We ran LAK on r2SCAN geometries on a Zn atom (neighbours O at 1.84, 1.86 and 2.16 Å; nearest metal Ga at 2.82 Å; 2.75 Å from the defect) at an O vacancy (charge +2; the missing O was bonded to 2 In and 2 Zn; nearest metals In at 2.0 Å, In at 2.2 Å, Zn at 2.7 Å, Zn at 3.2 Å and Zn at 3.7 Å) in amorphous In-Ga-Zn oxide (In:Ga:Zn = 1:3:2) (remark: such values missed their lab check; a learned potential made the glass) and found that its ⁶⁷Zn quadrupole coupling constant (C_Q) is -50.1 MHz and its asymmetry parameter η of the electric field gradient tensor is 0.60.
We ran HSE06 hybrid DFT on wz-ZnO:Li,Y with 16.7% Li and 16.7% Y as percentages of all cation sites (fully relaxed, single Zn$_{32}$Li$_8$Y$_8$O$_{48}$ SQS) (remark: not checked against measurements) and found that its open-circuit longitudinal sound velocity along the c axis is 5.73 km s⁻¹.
We ran scalar-relativistic PBE0 on an isolated pair of neutral Ca and Te atoms (lowest electronic state found, spin-unrestricted) (remark: unlike r2SCAN's) and found that its net number of unpaired electrons at 0.35 Å is 0.00 and its net number of unpaired electrons at 1.4 Å is 0.00.
When the I⁻ + SnCl$_2$⁺ ion-pair channel of gas-phase SnCl$_2$I under electron impact is calculated with B2GP-PLYP-D3(BJ)//ωB97X-D3(BJ) (remark: not checked against measurements), the thermochemical threshold E$_{th}$(0 K) is 7.83 eV.
We ran DD-PBE0 on a substitutional fluorine impurity (F_O) in an amorphous oxide of In and Zn in the atomic ratio 1:5 (on a fourfold-coordinated O site with Zn (1.96, 1.98, 2.00 Å) and In (2.23 Å) neighbors in the pristine host) (remark: a learned potential made the glass; not checked against measurements; one site in one model) and found that its energy of reaction of ½F$_2$ with the oxygen vacancy of charge 0 to give a filled site of charge +1 (Fermi level at the bottom of the conduction band, negative if energetically favourable) is -4.22 eV and its energy of reaction of ½F$_2$ with the oxygen vacancy of charge +2 to give a filled site of charge +1 (Fermi level at the bottom of the conduction band, negative if energetically favourable) is -5.04 eV.
We ran r2SCAN+rVV10 on the reaction O-H* + MoO2Cl2 → O-MoO2Cl* + HCl at a full inhibitor layer of trimethoxy(phenyl)silane (bound by SiPh(OMe)3 + H* → SiC8H11O2* + CH4O; 2.1 per nm²) on a-SiO$_2$ slab with 4.1 surface OH per nm² (1.45 nm² surface unit cell) (remark: one patch of a glass that a learned potential made; the slab has a lower form) and found that its q$_B$(reacting O, TS) from Bader charge analysis is -1.42 e, its q$_B$(reacting H, TS) from Bader charge analysis is 0.49 e, its q$_B$(reacting Mo, TS) from Bader charge analysis is 2.61 e and its q$_B$(reacting Cl, TS) from Bader charge analysis is -0.53 e.
We ran HSE06 on r2SCAN geometries on an O atom (bonded to 1 In and 3 Zn; 2.29 Å from the defect) at interstitial H (charge +1; as a hydroxyl; nearest metals Zn at 2.3 Å, Zn at 2.4 Å, Zn at 2.5 Å, Zn at 2.6 Å and In at 2.7 Å) in a-InGaZnO (In:Ga:Zn = 1:1:4) (remark: such values missed their lab check; a learned potential made the glass; the sign means little, as η is near 1) and found that its C_Q(¹⁷O) is -2.72 MHz.
When gaseous Mo(O2CH)3 (name: tris(formato)molybdenum) is calculated with ωB97M-V//ωB97X-D3(BJ), the Mo 4d character of the vertically ionized orbital is 79 %, the O 2p character of the vertically ionized orbital is 15 % and the √⟨r²⟩ of the orbital emptied upon vertical ionization is 1.3 angstrom.
We ran r2SCAN meta-GGA on a Ga atom (with a share of the trapped electrons; neighbours O at 1.89, 1.93 and 1.93 Å; nearest metal In at 2.64 Å; 3.13 Å from the defect) at interstitial H (charge -1; as a hydroxyl; nearest metals Ga at 2.4 Å, Zn at 2.6 Å, In at 2.8 Å, Ga at 3.1 Å and Zn at 3.3 Å) in InGaZnO$_4$ in the amorphous state (remark: a learned potential made the glass; metals trap two of the electrons, and in HSE06 such forms are almost never as stable as charge +1; includes a lasting rearrangement of the glass) and found that its defect-induced increase in the s-electron population of the atom's sphere is 0.09.
We ran harmonic transition-state theory on rev-vdW-DF2 on the reaction MoCp2Cl2* + Zn* → MoCp2Cl* + ZnCl* on Mo(110) (remark: this method missed its lab check on barriers; the path may rise further; the barrier may be far too high, as the path may not begin at the reactant's lowest pose; only an estimate, as no saddle converged) and found that its log10(k$_f$/s⁻¹) at 200 °C, per site at unit coverages is -13.7, its log10(k$_f$/s⁻¹) at 300 °C, per site at unit coverages is -8.9, its log10(k$_f$/s⁻¹) at 400 °C, per site at unit coverages is -5.6 and its log₁₀(k_−1/s⁻¹), reverse step, per site with θ = 1 for each reacting adsorbate, T = 300 °C is -32.3.
We ran GGA-PBEsol on wurtzite AlN with 8.33% Ti on the cation sublattice and 8.33% C on the anion sublattice (fully relaxed, single Al$_{44}$Ti$_4$C$_4$N$_{44}$ SQS) and found that its open-circuit longitudinal sound velocity along the c axis is 10.07 km s⁻¹.
We ran DD-r2SCAN + one-dimensional multiphonon theory with HSE06 coupling on the V$_\text{Hf}$ defect in monoclinic hafnium dioxide (P2$_1$/c, #14) (overall spin moment 0 μB when the defect charge is -2, 1 μB when it is -3, metastable arrangement when it is -2) (remark: one charge is never the lowest (negative U); a lower electronic state was found; one vibration describes it poorly; the host also self-traps holes; other routes probably dominate; such values missed their lab check badly, and real capture can be far faster) and found that its hole capture cross section by direct multiphonon emission at 300 K for the defect in charge state -3 is 1.1e-15 cm².
We ran r2SCAN+rVV10 on tetragonal (P42/nmc) Hf$_{0.5}$Zr$_{0.5}$O$_2$ co-doped with Y on 3.12% and Gd on 3.12% of the cation sites, with compensating vacancies on 1.56% of the O sites (fully relaxed, single Hf$_{15}$Zr$_{15}$YGdO$_{63}$ SQS) and found that its average effective coordination number of Gd is 7.9, its mean bond length of gadolinium atoms is 2.347 angstrom, its average effective coordination number of O is 3.4 and its mean bond length of oxygen atoms is 2.159 angstrom.
We ran rev-vdW-DF2 on cyclo[CH(CH2CH3)CH2CH2CH2CH2] adsorbed on Ni(111) and found that its longest carbon-carbon bond length in the adsorbate is 1.55 angstrom.
We ran HSE06 on r2SCAN+rVV10 geometries on anatase TiO2 with 4 Sc for Ti and 2 O vacancies in 8 formula units (lowest arrangement found, stress-free, space group C2/m) (remark: not checked against measurements; the anatase cell is partly reconstructed) and found that its calculated E$_{gap}$ is 5.48 eV.
When tetragonal niobium trialuminide (I4/mmm, #139) (D0_22 structure, 0.2 at.% excess Al) is calculated with RPBE + transition-state theory with r2SCAN vibrations (remark: the same calculation in r2SCAN missed its lab check on diffusion in compounds; leaves out a mechanism that could be faster; a lower path may exist), the activation energy for net-transport (non-tracer) diffusion of whole formula units in the basal plane at 300 °C is 4.18 eV, the log10 of the mass-transport (not tracer) diffusion coefficient of whole formula units in cm²/s at 100 °C in the basal plane is -57.6, the log10 of the mass-transport (not tracer) diffusion coefficient of whole formula units in cm²/s at 300 °C in the basal plane is -38.0 and the log10 of the mass-transport (not tracer) diffusion coefficient of whole formula units in cm²/s at 400 °C in the basal plane is -32.5.
When the (V$_\text{In}$ + Ga$_\text{In}$) complex in c-indium sesquioxide (charge 0, spin 1/2, on the In site with 6 O at a mean 2.19 Å and the In site with 6 O at a mean 2.19 Å, about C1 symmetry, nucleus: O with 1 O at 1.31 Å and 2 In at 2.45 to 2.49 Å, with the most spin) is calculated with r2SCAN on HSE06 geometries (remark: in a test radical the isotropic part was over 25% off the all-electron value), the ¹⁷O isotropic hyperfine coupling constant is -74.2 MHz and the anisotropic ¹⁷O hyperfine coupling constant b (A∥ = a + 2b) is -84.4 MHz.
We ran HSE06 ΔSCF on an N atom (bonded to 3 Si at 1.62 to 1.75 Å; 1.6 Å from the defect's centre; 6.2 Å into the amorphous Si3N4 from the interface) at a Si dangling bond (backed by three N) (charge +1; 6.4 Å into the amorphous Si3N4 from the interface) in a stack of SiO2 on Si3N4 (model 2) (remark: atoms' shifts narrowly missed their lab check; one small model of the interface) and found that its N 1s binding energy shift relative to the average inside the defect-free amorphous Si$_3$N$_4$ is 0.95 eV.
When the gas-phase reaction HfCl3(NMe2) → HfCl3 + NMe2 is calculated with ωB97M-V//PBE0-D3(BJ) (remark: not checked against measurements), the ΔH$_{diss}$(298 K) of the bond is 399.4 kJ/mol, the Gibbs energy change on reaction at 298 K and 1 bar is 347 kJ/mol, the Gibbs energy change on reaction at 500 K and 1 bar is 310 kJ/mol and the Gibbs energy change on reaction at 700 K and 1 bar is 275 kJ/mol.
We ran a collision-limit estimate on PBE0-D3(BJ) on the gas-phase reaction [Ti(NCO)4]2 → 2 Ti(NCO)4 (remark: not checked against measurements; at the collision or kT/h limit) and found that its upper-limit estimate of log10(k$_∞$ / s⁻¹) at T = 200 °C is 13.0 and its upper-limit estimate of log10(k$_∞$ / s⁻¹) at T = 300 °C is 13.1.
When a surface W atom (bonded to 10 W, and to C and Ru of the adsorbate; 0.1 Å above the adsorbate-free surface's top heavy atom) beside the adsorbed product of the step Ru(dmbd)(CO)3 → Ru(dmbd)(CO)2* + CO* (dmbd = 2,3-dimethylbutadiene) on pristine tungsten (110) substrate (adsorbed at a surface density of 0.88 × 10¹⁴ per cm²) is calculated with r2SCAN on r2SCAN+rVV10 geometries (remark: the product may have lower forms), the Bader effective charge of tungsten in the ground state is 0.43 e and the QTAIM charge of W in the presence of the core hole, including the hole's charge is -0.16 e.
When the reaction TiF4(g) + 3 SiH3CH3(g) → TiSi2(s) + SiF4(g) + 3 H2(g) + 3 CH4(g) is calculated with r2SCAN+rVV10//rev-vdW-DF2 (remark: this method missed its lab check, putting depositions too far uphill), the ΔE$_{elec}$ of reaction is -2.40 eV, the Δ$_r$G at 200 °C, p$_i$ = 1 bar for every gas is -3.52 eV, the Δ$_r$G at 300 °C, p$_i$ = 1 bar for every gas is -3.76 eV and the Δ$_r$G at 400 °C, p$_i$ = 1 bar for every gas is -4.00 eV.
We ran r2SCAN with semicore states on an In atom (bonded to 6 O at 2.13 to 2.36 Å) in amorphous oxide of In and Zn in the atomic ratio 2:1 (melt-quench model no. 2, without defects) (remark: such values missed their lab check, which had only other elements; a learned potential made the glass) and found that its ¹¹⁵In quadrupolar coupling constant C_Q is -225 MHz.
We ran G0W0@r2SCAN + r2SCAN+rVV10 relaxation energies on the W$_\text{i}$ defect in zincblende zinc telluride (remark: a lower state may be missing; spin-orbit coupling matters here, and is left out; less sure for a partly filled d or f shell; not converged with the cell's size; not checked against measurements) and found that its charge-state transition level (+/0) referenced to the VBM is 1.56 eV.
We ran scalar-relativistic r2SCAN on a two-atom system of uncharged Cl and Y in free space (ΔE = E$_{pair}$ − ΣE_atom, lowest electronic state identified) (remark: not checked against measurements) and found that its interatomic potential at 0.2 Å is 11981.9 eV, its interatomic potential at 0.25 Å is 7330.5 eV, its interatomic potential at 0.3 Å is 4794.2 eV, its interatomic potential at 0.35 Å is 3326.6 eV, its interatomic potential at 0.4 Å is 2399.1 eV and its interatomic potential at 0.45 Å is 1717.9 eV.
When SiBrCH3 adsorbed on Si-terminated HfSi(210) (axes b < c < a) is calculated with optB88-vdW//rev-vdW-DF2 (remark: the same calculation in rev-vdW-DF2 missed its lab check; some starts fell apart, so it may be short-lived), the reaction energy of formation from gaseous CH$_4$, SiH$_4$, HBr and H$_2$ is -1.73 eV.
We ran CCSD(T)//ωB97X-D3(BJ) on gaseous GeHF2Cl (name: chlorodifluorogermane) and found that its IP_vert is 12.74 eV.
We ran rev-vdW-DF2 on gaseous Mo4F20 in the saturated vapor over solid Mo4F20 (molecular crystal, space group C2/m, 1 formula unit per primitive cell) (remark: this method missed its lab check on differences between like compounds; melting and decomposition are ignored; the crystal's vibrations may need more k-points; a very soft mode may overstate the entropy and pressure; this functional's sublimation energies depend on the pseudopotentials) and found that its molar fraction at a saturation vapour pressure of 1 Torr is 1.
When the gas-phase reaction [AlMe2I]2 → 2 AlMe2I is calculated with PBE0-D3(BJ), the reaction enthalpy for dissociation at 298 K is 121.5 kJ/mol and the entropy change of the reaction at 298 K and 1 bar is 194 J/(mol K).
When off-center O_Pt in cubic platinum dialuminide (Fm-3m, #225) is calculated with r2SCAN + defect scattering theory (remark: not checked against measurements), the specific residual resistivity (dilute limit) is 13.8 μΩ cm per at.%.
We ran r2SCAN+rVV10 on the reaction S(g) → S(surface) on S-covered Ru(0001) at a coverage of 11.9 S atoms/nm², starting from the clean surface (surface unit cell of 0.76 nm²) (remark: this method missed its lab check; a rebuilt layer, which a real surface needn't reach) and found that its integral reaction energy at this coverage, averaged from zero coverage is -4.88 eV.
We ran transition-state theory on r2SCAN+rVV10 (no better than guessing on published processes) on the initial uptake of HfCl4 after the inhibitor trichloro(propyl)silane (100 Pa; a layer with a one-molecule gap in each cell wherever it stays) on clean W(110) surface versus an a-SiO$_2$ surface with 4.1 OH groups per nm² (p$_{precursor}$ = 10 Pa) (remark: this method missed its lab check on sticking probabilities; first steps on ideal surfaces, not a film's selectivity; one patch of a glass that a learned potential made; the slab has a lower form; this approach missed its lab check on selectivity; uptake on W(110) is rough) and found that its base-10 logarithm of the uptake rate on W(110) relative to SiO$_2$ at 150 °C is 0.0 and its base-10 logarithm of the uptake rate on W(110) relative to SiO$_2$ at 250 °C is 0.0.